Simulation summary

crystal	symmetry	case	theory	remark	result
Al₃InP₄	P-43m	Ir-on-Al substitution, an ordered alloy	r²SCAN	this charge state isn't settled	Bader charge of the Ir atom in charge state 0 -0.17 e; Bader charge of the Ir atom in charge state -1 -0.22 e; Bader charge of the Ir atom in charge state -2 -0.30 e
zircon-type hafnium orthosilicate	-	Ni at an interstitial site, in the lowest form on its migration path	r²SCAN	not checked against measurements	relaxation volume in charge state +2 with the Fermi level at the valence band maximum 7.5 Å³; defect relaxation volume in charge state +2 at EF = E_CBM 15.4 Å³
monoclinic hafnia	P2₁/c	complex of a S-on-O substitution and a W-on-Hf substitution, charge +1, spin 1/2, on the O site with 4 Hf at a mean 2.20 Å, about C1 symmetry, nucleus: O with 1 W at 1.95 Å and 2 Hf at 2.10 Å, 1.95 Å from the atom with the most spin	HSE06	-	¹⁷O A-tensor eigenvalue of smallest magnitude 4.51 MHz; ¹⁷O HFC principal value Aii (second largest in magnitude) 6.62 MHz; largest-magnitude principal value of the ¹⁷O hyperfine tensor -11.0 MHz; core-polarisation term of the isotropic ¹⁷O HFCC 2.44 MHz
aqueous cleavage of the Si-N bond of Si(OPO(OH)2)(OH)2-NHSiH3 (a cluster model of nitride in phosphoric acid) by H2F3⁻	-	3 further explicit waters, etchant at 1 mol/L, associative path	r2SCAN-D4/SMD//B3LYP-D4	this method missed its lab check; the change with temperature is unreliable; ωB97M-V's Si-N barriers are far below those from measured etch rates	per-bond log10 TST rate (rate in s⁻¹) for 1 M etchant at T = 80 °C 9.5
nonpolar orthorhombic Pbcn HfO₂ co-doped with 6.25% La on the cation sublattice and 3.12% H on the anion sublattice	-	stress-free, one quasi-random Hf30La2O62H2 cell	r2SCAN+rVV10	not checked against measurements	calculated energy gap (counting any defect levels) 5.1 eV
wurtzite AlN	P63mc	Y on Al's site next to interstitial N, charge -3, atom: Y with 5 N at 2.13 to 2.40 Å, part of the defect	PBEsol ΔSCF on r2SCAN geometries	such values missed their lab check, which had only other elements	Y 3d XPS chemical shift vs. Y on the Al site (q = 0) -1.82 eV
nonpolar orthorhombic Pbcn polymorph of HfO₂ at cation fractions of 6.25% Ba and 6.25% Mo	-	stress-free, one quasi-random Hf28Ba2Mo2O64 cell	r2SCAN+rVV10	-	effective coordination number of oxygen 2.7; average bond length lav of O 2.064 angstrom
bare Si0.5Ge0.5(100), with buckled dimers (p(2×2))	-	surface Ge atom (bonded to 3 Si, and to B of the adsorbate; 0.4 Å below the adsorbate-free surface's top heavy atom) beside reacted BF3 (split into BF2 (on Ge) and F (on Si)), coverage 0.82 per nm²	PBEsol ΔSCF on r2SCAN+rVV10 geometries	its lab check passed, but had no case like this; one random arrangement of the alloy; a 3p hole stands in for the 3d one; other products may be lower	BE(Ge 3d5/2) relative to E_vac of the surface prior to adsorption (single-line experimental calibration) 34.05 eV; Ge 3d5/2 CLS relative to the substrate component 0.13 eV
GaAl3P4	P-43m	interstitial Li, an ordered alloy, with the pure elements as reservoirs	r2SCAN with HSE06 band edges	a lower state may be missing; not checked against measurements	formation energy for EF in the middle of the band gap -0.53 eV; ground-state defect charge for EF − EV = Eg/2 1 e
H₃PO₄-mediated Si–N bond cleavage in the SiF₃-N(SiH₃)₂ cluster model of SiN_x in water	-	6 further explicit waters, etchant at 1 mol/L, associative path	ωB97M-V/C-PCM//B3LYP-D4	this method missed its lab check	ΔGPC relative to isolated reactants (T = 25 °C) 14.4 kJ/mol
AlAs (space group F-43m) doped with 6.8×10²⁰ cm⁻³ Si occupying 3.12% of the As sublattice	-	periodic array of neutral dopants, at the undoped r2SCAN lattice, no spin-orbit coupling	HSE06 on r2SCAN geometries	not checked against measurements	energy shift on doping of the lowest component of the split conduction band minimum 0.021 eV; spectral weight (split conduction band edge, lowest level) 67 %; shift of the second-lowest split CBM level upon doping 0.065 eV; fraction of conduction-band-edge spectral weight in the second lowest of the split levels 33 %
the reaction CH3CH2OH* → CH3CHOH* + H* on Pt(111)	-	-	harmonic transition-state theory on r2SCAN+rVV10//rev-vdW-DF2	the same calculation in rev-vdW-DF2 missed its lab check on barriers	log₁₀ of the forward rate constant kf (s⁻¹) at 200 °C 8.3; log₁₀ of the forward rate constant kf (s⁻¹) at 300 °C 9.2; log₁₀ of the forward rate constant kf (s⁻¹) at 400 °C 9.8; log10 of the backward rate constant in site⁻¹ s⁻¹ at 300 °C and unit coverages 4.6; log10 of the reaction probability per gas-surface collision at 300 °C -0.2
C(ads) on tetragonal WSi₂(112) with Si termination and 4.8 Cl(ads) per nm² already present	-	1.24 nm² cell	r2SCAN+rVV10//rev-vdW-DF2	the same calculation in rev-vdW-DF2 missed its lab check on clean surfaces	ΔEf [CH₄(g)/H₂(g) reference] 2.52 eV
a 3-atom Mn cluster on Al(111)	-	lowest form found, unreacted with the surface	RPBE	the same calculation in r2SCAN+rVV10 missed its lab check; rests on an intact structure that is metastable against reacting with the surface	detachment energy of one atom to an isolated adatom 0.90 eV
single Ge vacancy in the near-interface region of GeO₂ on (001)-oriented Ge	-	3.5 Å into the Ge from interface 1, at a site bonded to 4 Ge, Fermi level at the VBM of Ge, against Ge	HISS	one site in one model; a nearby site is lower; a lower state of another sort isn't counted; not converged with the cell's size; not checked against measurements	defect formation energy in charge state 0 3.96 eV; defect formation energy in charge state -1 3.94 eV
amorphous In-Ga-Zn oxide (In:Ga:Zn = 2:1:2)	-	O atom (bonded to 1 In, 1 Ga and 2 Zn; 2.15 Å from the defect) at an O vacancy (charge +2; the missing O was bonded to 1 In, 1 Ga and 1 Zn; nearest metals Ga at 1.9 Å, Zn at 2.0 Å, In at 2.6 Å, Ga at 3.3 Å and Ga at 3.3 Å)	r²SCAN	not checked against measurements; a learned potential made the glass; includes a lasting rearrangement of the glass; without the cell's charged background, about 0.2 eV higher per unit of positive charge; with the core hole its sign may differ	initial-state O 1s core-level binding energy shift relative to the O average in the defect-free film 0.47 eV; initial-state ΔBE(O 1s) vs. the same atom without the defect 0.01 eV
germanium (Ge)	Fd-3m	Zn substituting for Ge at the Lomer dislocation, Burgers vector 1/2⟨110⟩, line along ⟨110⟩, glide plane (001), core structure: 5/7 ring, one defect per 16.1 Å of line	r²SCAN	the crystal between the cell's cores is strongly sheared	dNN(Zn), bulk, q = -2 2.38 angstrom; Löwdin atomic charge on Zn in the bulk (q = -2) 1.28 e
gas-phase oxidative addition Rh[MeNC(Me)NMe](CO)₂ + CH₃CH₂I → Rh[MeNC(Me)NMe](C₂H₅)I(CO)₂	-	Me-amd: N,N'-dimethylacetamidinate	ωB97M-V//ωB97X-D3(BJ)	this method missed its lab check on activation energies; backside and radical paths weren't searched	enthalpy of the singlet transition state relative to the separated reactants at 298 K 161.7 kJ/mol
orthorhombic antipolar HfO₂ (space group No. 61, Pbca) containing aluminum on 3.12% and phosphorus on 3.12% of its cation sites	-	stress-free, one quasi-random Hf30AlPO64 cell	r²SCAN	not checked against measurements; a more distorted form of the stress-free polar phase is lower	energy difference from the polar Pca2_1 phase, E − E(Pca2_1) 0.4 meV per formula unit
interstitial O near the interface of SiO2 on the polar faces of 4H-SiC (model 3)	-	1.0 Å into the amorphous SiO2 from interface 1, the Si face, (0001), of 4H-SiC against SiO2, bonded to 2 Si at charge 0, bonded to 2 Si at charge -2, Fermi level at the VBM of 4H-SiC, against O2 molecules	HISS	one site in one model; the defect moves or rebonds away from this site; not checked against measurements	defect formation energy in charge state 0 -3.86 eV; defect formation energy in charge state -2 4.30 eV
the aqueous oxidation of the Ge-Si bond of GeH(SiH3)2-SiH3 (a cluster model of SiGe) by H2O2 with F⁻	-	3 further explicit waters, etchant at 1 mol/L, its parts already together, multistep oxidation	ωB97M-V/SMD//B3LYP-D4	this method missed its lab check	Gibbs free energy of the reactant complex relative to the separated reactants at 25 °C 26.3 kJ/mol; relative Gibbs energy of TS1 (Si-F formation, 25 °C, separated reactants taken as zero) 47.2 kJ/mol; free energy of the intermediate before bond cleavage with respect to the isolated reactants at 25 °C 35.4 kJ/mol; Gibbs energy of the second transition state relative to the separated reactants (Ge-O forms, Si-O forms, Ge-Si breaks, O-O breaks and H transfer, 25 °C) 91.9 kJ/mol; ΔGPC relative to isolated reactants (T = 25 °C) -396.7 kJ/mol
amorphous GaZnO_x (Ga/Zn = 1/1)	-	random atom, defect-free	r2SCAN ΔSCF	not checked against measurements; a learned potential made the glass	mean O 1s binding energy of 64 sites minus that of all O atoms in the defect-free film -0.07 eV; O 1s BE shift vs. the defect-free film's O mean (lowest of 64 sites) -1.04 eV; O 1s BE shift vs. the defect-free film's O mean (highest of 64 sites) 0.48 eV; 1σ spread of the O 1s core-level binding-energy shift over 64 sites 0.35 eV; chemical shift of the O 1s binding energy with respect to its average in the defect-free film, averaged over the 27 O atoms bound to 2 Ga and 1 Zn -0.04 eV; chemical shift of the O 1s binding energy with respect to its average in the defect-free film, averaged over the 5 O atoms bound to 2 Ga and 2 Zn -0.10 eV
4H-SiC	P63mc	Ga on Si's site next to interstitial C, 4H polytype, charge 0, spin 1/2, on the quasi-cubic site of Si, about Cs symmetry, nucleus: Si with 5 C at 1.84 to 1.98 Å, 1.97 Å from the atom with the most spin	DD-PBE0 on HSE06 geometries	the isotropic part lacks core polarization	isotropic hyperfine constant a(²⁹Si) 28.9 MHz; anisotropic part b of the silicon-29 hyperfine interaction (where A∥ = a + 2b) 1.69 MHz
hexagonal molybdenum ditelluride	-	Pt at an interstitial site	r2SCAN+rVV10	-	Bader charge of the Pt atom in charge state 0 -0.61 e
A-lanthana	-	complex of a F-on-O substitution and a N-on-O substitution, charge 0, on the O site with 6 La at 2.73 Å and the O site with 4 La at 2.37 to 2.45 Å, atom: F with 6 La at 2.75 to 2.87 Å, 5 O at 3.03 to 3.08 Å and 1 N at 3.18 Å, part of the defect	r²SCAN	-	F Bader charge q (ground state) -0.86 e
palladium monosilicide (PdSi)	Pnma	unsupported nanowire of diameter 0.47 nm with its axis along [010], made, 4 atoms per repeat, as Pd2Si2	r²SCAN	-	mean bond-length relaxation (d_relaxed − d_ideal)/d_ideal from the ideal cut -7.5 %; max. NW cross-sectional width (nucleus to nucleus) 3.4 angstrom
wurtzite beryllia	P6₃mc	complex of a Li-on-Be substitution and a vacant O site, in its lowest form at each charge	DD-r2SCAN	not checked against measurements	relaxation volume in charge state +1 with the Fermi level at the valence band maximum 6.9 Å³; defect relaxation volume in charge state +1 at EF = E_CBM 15.0 Å³; gradient of formation energy against tensile biaxial strain, (001) plane, charge +1, p-type limit (EF at VBM) -138 meV/%; rate of change of the formation energy with uniaxial-stress tensile strain along [100], q = +1, Fermi energy at the valence band edge, lowest value over orientations -75 meV/%; maximum strain derivative of the defect formation energy over orientations, uniaxial tension along [100], charge state +1, Fermi level at the VBM -41 meV/%
EtOH adsorbed on hydroxylated α-Al2O3(0001), with 5.1 terminal OH and 5.1 bridging OH per nm²	-	coverage 0.73 per nm², intact	r2SCAN+rVV10	not checked against measurements; a bond of the surface opens	adsorption energy (negative if bound) -1.25 eV
gas-phase dissociation ScH(NMe2)2 → Sc(NMe2)2 + H	-	-	PBE0-D3(BJ)//ωB97X-D3(BJ)	not checked against measurements	D_0 3.04 eV
titanium monosilicide (TiSi)	Pnma	Bi diffusing by the vacancy mechanism, on Si's site, paired with a vacancy of Si, axes b < c < a	optB86b-vdW on r2SCAN geometries	the same calculation in r2SCAN missed its lab check; an upper bound	Q at fixed vacancy concentration 2.40 eV
antipolar orthorhombic (Pbca) Hf0.75Zr0.25O2 with Si on 6.25% of the cation sites	-	stress-free, one quasi-random Hf23Zr7Si2O64 cell	GGA-PBEsol	not checked against measurements	calculated energy gap (counting any defect levels) 3.7 eV
molybdenum (Mo)	Im-3m	ordered substitutional alloy with S occupying 1/16 of the Mo sites, neutral Mo15S cell of symmetry P4mm, in tension along [100], other stresses relaxed	r²SCAN	the cell distorts with no load, and only one orientation of that was followed	[010] lateral strain at a longitudinal tensile strain of 1% -0.2 %; [010] lateral strain at a longitudinal tensile strain of 2.5% -0.6 %; [010] lateral strain at a longitudinal tensile strain of 5% -1.2 %; [010] lateral strain at a longitudinal tensile strain of 7.5% -1.7 %; [010] lateral strain at a longitudinal tensile strain of 10% -2.3 %; [010] lateral strain at a longitudinal tensile strain of 12.5% -2.9 %